Calculated properties

Q: What does r2SCAN+U give for Zn2NiTeO6 (C2/c, No. 15)?
A: The μ_Ni is 1.67 μ_B.

Q: What does r2SCAN+rVV10 give for La6SiSe2S3 (C2/m)?
A: The electric field gradient Vzz at Si is 0.28 ×10²¹ V/m², the Si quadrupolar asymmetry parameter ηQ is 0.27, the electric field gradient Vzz at Se is -1.26 ×10²¹ V/m² and the Se quadrupolar asymmetry parameter ηQ is 0.62.

Q: What does r2SCAN+rVV10 give for tantalum(V) fluoride (Pnma, No. 62)?
A: The elastic constant C11 is 29.2 GPa, the elastic constant C12 is 17.7 GPa, the elastic constant C13 is 2.3 GPa, the elastic constant C22 is 44.0 GPa, the elastic constant C23 is 3.7 GPa and the elastic constant C33 is 29.5 GPa.

Q: What does r2SCAN+U give for CrCmTeO6 (P-31c, No. 163)?
A: The effective density of states at the valence band edge at 300 K is 1.2e+21 cm^-3, the energy separation to the next valence band of the same spin is 0.00 eV and the separation of the valence-band edges of the two spin channels is 0.30 eV.